With DFT-r2SCAN, we obtain for MgSn4Se5 in C2/m an energy of formation of -0.6 eV/atom.
Calculations on Sn$_5$SiGe$_8$ in Cm with DFT-PBEsol yield an energy of formation of 0.0 eV/atom.
Calculations on LiScF4 in I41/a with DFT (LDA) (remark: doubtful: it includes the strain energy of another functional's geometry) yield an energy of formation of -3.9 eV/atom.
Calculations on Hf2MoPd in Fm-3m with DFT-HSE06 (remark: doubtful: it includes the strain energy of another functional's geometry) yield an energy of formation of -0.4 eV/atom.
Calculations on ordered In$_{0.25}$Al$_{0.5}$Ga$_{0.25}$P$_{0.5}$Sb$_{0.5}$ in P1 with PET-OMAD-S (machine-learned potential) yield an energy of formation of -0.2 eV/atom.
With rVV10, we obtain for an atomically thin sheet of ordered Hf$_{0.6}$Ti$_{0.4}$S$_{0.8}$Se$_{1.2}$ in Cm (layer count 1) an energy of formation of -1.2 eV/atom.
Calculations on ZnSr$_2$O$_3$ in C2/c with r2SCAN+D3(BJ) yield an energy of formation of -2.6 eV/atom.
With PET-MAD-S 1.6 (machine-learned potential), we obtain for Tl$_2$PdBr$_4$Cl$_2$ in I4/mmm an energy of formation of -0.8 eV/atom.
Calculations on Ba$_4$PBiO in I4mm with DFT-r2SCAN yield an energy of formation of -1.7 eV/atom.
With DFT (LDA), we obtain for NiPt$_2$TiZr$_2$Ge$_3$ in Imm2 (remark: doubtful: it includes the strain energy of another functional's geometry) an energy of formation of -0.9 eV/atom.
With rev-vdW-DF2, we obtain for SnAg$_2$STe$_2$ in Cmc2$_1$ (remark: doubtful: it includes the strain energy of another functional's geometry) an energy of formation of -0.1 eV/atom.
With DFT-r2SCAN, we obtain for Al$_5$Ni$_3$Co$_2$ in C2/m an energy of formation of -0.6 eV/atom.
With DFT-PBEsol, we obtain for Rb3K2LiBi2 in R-3m an energy of formation of -0.4 eV/atom.
Calculations on LuSc3CS3 in Amm2 with DFT-PBEsol yield an energy of formation of -1.7 eV/atom.
With DFT-HSE06, we obtain for ordered Ba$_{0.5}$Sr$_{1.5}$MgS$_2$Br$_2$ in Amm2 an energy of formation of -2.1 eV/atom.
With DFT-r2SCAN, we obtain for Ga$_3$RuY$_3$Ge$_2$ in P$\bar{6}$2m an energy of formation of -0.8 eV/atom.
With r2SCAN+D3(BJ), we obtain for an atomically thin sheet of W$_2$TaS$_4$Se$_2$ in Cm (layer count 1) an energy of formation of -0.9 eV/atom.
With DFT (LDA), we obtain for RuSrO$_3$ in P6$_3$/mmc (remark: doubtful: it includes the strain energy of another functional's geometry) an energy of formation of -2.3 eV/atom.
With DFT (LDA), we obtain for Ti5AlSn2 in I4/mcm (remark: doubtful: it includes the strain energy of another functional's geometry) an energy of formation of -0.4 eV/atom.
Calculations on Na$_4$Ba$_4$Se$_3$SF$_4$ in I4mm with DFT-r2SCAN yield an energy of formation of -2.6 eV/atom.
Calculations on CsNaZnS2 in C2/c with DFT (LDA) (remark: doubtful: it includes the strain energy of another functional's geometry) yield an energy of formation of -1.1 eV/atom.
With DFT-r2SCAN, we obtain for ScHfP2 in I41/amd an energy of formation of -1.6 eV/atom.
Calculations on Co$_5$Ir$_2$ in C2/m with DFT-r2SCAN yield an energy of formation of 0.0 eV/atom.
With DFT (LDA), we obtain for an atomically thin sheet of Bi$_2$S$_2$Se in R$\bar{3}$m (layer count 1) an energy of formation of -0.4 eV/atom.